Formula; System; Theory; Remark; Result
As vacancy near where Al₂O₃ meets the cation-terminated (001) face of In₀.₅Ga₀.₅As; 2.0 Å into the In0.5Ga0.5As from interface 1, the upper cation-terminated (001) face of In0.5Ga0.5As against Al2O3; r2SCAN meta-GGA; "one site in one model; one charge is only metastable; the same calculation in HSE06 missed its lab check"; thermodynamic charge-state transition energy (+3/+2) from the valence band top of In₀.₅Ga₀.₅As -0.05 eV
In vacancy near the pseudomorphic In₀.₅Ga₀.₅As/InP(001) interface; 5.1 Å into the In0.5Ga0.5As from interface 1, at a site bonded to 4 As; HSE06 hybrid DFT; "one site in one model; a metastable level; this method missed its lab check"; "thermodynamic charge-state transition energy (-1/-2) from the valence band top of In₀.₅Ga₀.₅As 0.34 eV; (-1/-2) charge transition level below the CBM of In₀.₅Ga₀.₅As 0.17 eV; thermodynamic charge-state transition energy (-1/-2) from the valence band top of InP 0.81 eV; (-1/-2) charge transition level below the CBM of InP 0.52 eV"